DFT results

[the bands' velocities (r2SCAN, with PBEsol's spin-orbit correction)] trigonal HfTa₃C₂ (#164), spin-orbit: if heavy: ħω_p (r²SCAN) = 3.50 eV
[r2SCAN] monoclinic HfTi₅C₅ (#12): ħω_p (r²SCAN) = 3.09 eV, ρ(300 K) for 8 nm × 8 nm wire from r2SCAN = 39.1 μΩ cm, r2SCAN electron-phonon resistivity at 77 K in the Ziman approximation = 1.44 μΩ cm, τ_Drude (300 K, r2SCAN) = 16.3 fs, temperature coefficient of resistivity (TCR) due to electron-phonon scattering at room temperature, calculated with r2SCAN = 0.506 % per K, resistivity anisotropy ρ_max/ρ_min = 1.73
[r2SCAN] LaTh3Sb4 (Cmmm): ħω_p (r²SCAN) = 4.17 eV, ρ(300 K) for 8 nm × 8 nm wire from r2SCAN = 35.8 μΩ cm, r2SCAN electron-phonon resistivity at 77 K in the Ziman approximation = 4.68 μΩ cm, τ_Drude (300 K, r2SCAN) = 12.4 fs, temperature coefficient of resistivity (TCR) due to electron-phonon scattering at room temperature, calculated with r2SCAN = 0.345 % per K, resistivity anisotropy ρ_max/ρ_min = 1.05
[the bands' velocities (r2SCAN, with PBEsol's spin-orbit correction)] tetragonal Ta₃Se₂ (#139): ħω_p (r²SCAN) = 3.94 eV